Calculated properties

Q: What does HSE06 hybrid DFT give for a neutral Rh vacancy defect (8-fold site) in Hf3Rh4In (space group R-3m) (32-atom cell)?
A: The density of states N(E) averaged over approximately E_F ± 0.4 eV is 0.457 states/eV per atom.

Q: What does r2SCAN meta-GGA give for a neutral Co-on-Pt antisite defect (next to 6 Co, 2 Pt and 4 Ta) in TiTaCo4Pt2 (space group Pmm2) (32-atom cell) (remark: doubtful)?
A: The density of states N(E) averaged over approximately E_F ± 0.4 eV is 0.475 states/eV per atom, the spin polarization P close to the Fermi level is -71.57 %, the cell spin magnetic moment is 12.06 μ_B and the maximum site-projected spin moment is 1.658 μ_B.

Task: estimate the SG4 result for a substitutional B impurity at the S site in LaCu2Bi2S2O4 (space group C2/m) (1 in 8).
Answer: density of states N(E) averaged over approximately E_F ± 0.4 eV 0.223 states/eV per atom

Q: What does WC give for BaSbAs2 (space group C2/m)?
A: The density of states N(E) averaged over approximately E_F ± 0.4 eV is 0.177 states/eV per atom.

Task: estimate the SCAN+rVV10 result for In substituting for Ga in Ca5Ga2Al (space group Fmmm) (1 in 8).
Answer: density of states N(E) averaged over approximately E_F ± 0.4 eV 0.775 states/eV per atom

Q: What does HSE06 hybrid DFT give for Ca substituting for Sr in Sr2Pt3Ga4Sn (space group P-4m2) (1 in 8)?
A: The density of states N(E) averaged over approximately E_F ± 0.4 eV is 0.387 states/eV per atom.

Q: What does SCAN give for HfCoGe (space group P4/nmm)?
A: The density of states N(E) averaged over approximately E_F ± 0.4 eV is 0.587 states/eV per atom.

Task: estimate the WC result for Ta7NbC8 (space group P2/m).
Answer: density of states N(E) averaged over approximately E_F ± 0.4 eV 0.311 states/eV per atom

Task: estimate the AM05 result for Cl substituting for Te (5-fold site) in Ge2SbTe4 (space group P-1) (1 in 20).
Answer: density of states N(E) averaged over approximately E_F ± 0.4 eV 0.335 states/eV per atom

Q: What does DFT (PBEsol) give for a neutral Se vacancy (3-fold site) in Pd5Se8 (space group I-4m2) (26-atom cell)?
A: The density of states N(E) averaged over approximately E_F ± 0.4 eV is 0.450 states/eV per atom.

Task: estimate the DFT-LDA result for Co2ZrSi2 (space group I4/mmm).
Answer: density of states N(E) averaged over approximately E_F ± 0.4 eV 0.596 states/eV per atom

Q: What does HSE06 hybrid DFT give for a neutral Sc vacancy in ScTi2Ru3 (space group P4/mmm) (54-atom cell) (remark: doubtful)?
A: The density of states N(E) averaged over approximately E_F ± 0.4 eV is 0.325 states/eV per atom.

Q: What does HSE06 hybrid DFT give for Sc3Cu2Zn (space group P-3m1)?
A: The density of states N(E) averaged over approximately E_F ± 0.4 eV is 0.542 states/eV per atom.

Q: What does r²SCAN+rVV10 give for IrPt4NiSi4 (space group Pm)?
A: The density of states N(E) averaged over approximately E_F ± 0.4 eV is 0.387 states/eV per atom.

Q: What does r²SCAN+SOC give for Ta3Mo5 (space group Im-3m)?
A: The density of states N(E) averaged over approximately E_F ± 0.4 eV is 0.554 states/eV per atom.

Task: estimate the r2SCAN meta-GGA result for a substitutional Au impurity at the Pt site (9-fold site) in HfPt2NiSi4 (space group Pm) (1 in 8).
Answer: density of states N(E) averaged over approximately E_F ± 0.4 eV 0.335 states/eV per atom

Q: What does r²SCAN+SOC give for P substituting for C (site 5 of 6) in Ta3MoSi2C6 (space group P3m1) (1 in 24)?
A: The density of states N(E) averaged over approximately E_F ± 0.4 eV is 0.380 states/eV per atom.

Q: What does MS0 give for Sb substituting for Se in Ta3ReS6Se2 (space group Cm) (1 in 4)?
A: The density of states N(E) averaged over approximately E_F ± 0.4 eV is 0.305 states/eV per atom.

Task: estimate the r2SCAN meta-GGA result for Ta7Mo (space group P2/m).
Answer: density of states N(E) averaged over approximately E_F ± 0.4 eV 1.142 states/eV per atom

Q: What does r2SCAN meta-GGA give for a neutral Zn vacancy in La5Zn2Te (space group I4/mcm) (32-atom cell)?
A: The density of states N(E) averaged over approximately E_F ± 0.4 eV is 1.092 states/eV per atom.

Q: What does r²SCAN+D3(BJ)+SOC give for a neutral Nb vacancy (site 3 of 3) in Hf3TaNb3C7 (space group Cm) (42-atom cell)?
A: The density of states N(E) averaged over approximately E_F ± 0.4 eV is 0.281 states/eV per atom.

Task: estimate the DFT-LDA result for a substitutional S impurity at the Se site (site 3 of 4) in Mn3Se4Te2 (space group P3m1) (1 in 16).
Answer: density of states N(E) averaged over approximately E_F ± 0.4 eV 0.491 states/eV per atom, spin polarization P close to the Fermi level 26.97 %, cell spin magnetic moment 36.66 μ_B and maximum site-projected spin moment 3.611 μ_B

Q: What does HSE06 hybrid DFT give for a substitutional Ti impurity at the W site (next to 12 V and 2 W) in V13W3 (space group Amm2) (1 in 6)?
A: The density of states N(E) averaged over approximately E_F ± 0.4 eV is 1.139 states/eV per atom.

Task: estimate the r²SCAN+rVV10+SOC result for a substitutional Ag impurity at the Au site in Y7Au2Te2 (space group Imm2) (1 in 6).
Answer: density of states N(E) averaged over approximately E_F ± 0.4 eV 0.852 states/eV per atom

Q: What does DFT (PBEsol) give for MgRhZn (space group Pm)?
A: The density of states N(E) averaged over approximately E_F ± 0.4 eV is 0.271 states/eV per atom.

Q: What does DFT (PBEsol) give for a neutral Pt vacancy defect (site 6 of 7) in Pt11In5 (space group P2/m) (32-atom cell)?
A: The density of states N(E) averaged over approximately E_F ± 0.4 eV is 0.440 states/eV per atom.

Q: What does v2-sregTM give for AgBF5 (space group P4/n)?
A: The density of states N(E) averaged over approximately E_F ± 0.4 eV is 0.120 states/eV per atom.

Q: What does DFT (PBEsol) give for Zr5SnSb2 (space group C2/c)?
A: The density of states N(E) averaged over approximately E_F ± 0.4 eV is 0.781 states/eV per atom.

Task: estimate the vdW-DF-cx result for Pd substituting for Pt in RhPt2ZnO6 (space group Cmmm) (1 in 6).
Answer: density of states N(E) averaged over approximately E_F ± 0.4 eV 0.320 states/eV per atom and spin polarization P close to the Fermi level -9.55 %

Task: estimate the r²SCAN+SOC result for LaAg8Cu4 (space group C2/m).
Answer: density of states N(E) averaged over approximately E_F ± 0.4 eV 0.343 states/eV per atom

Task: estimate the DFT (PBEsol) result for a 2D slab of TaMoS2Te2.
Answer: density of states N(E) averaged over approximately E_F ± 0.4 eV 0.672 states/eV per atom

Task: estimate the HSE12 result for Sn substituting for Ga (next to 8 Ga and 4 Mn) in Mn2Ga3 (space group P4/m) (1 in 18).
Answer: density of states N(E) averaged over approximately E_F ± 0.4 eV 0.322 states/eV per atom, spin polarization P close to the Fermi level -25.38 % and maximum site-projected spin moment 4.096 μ_B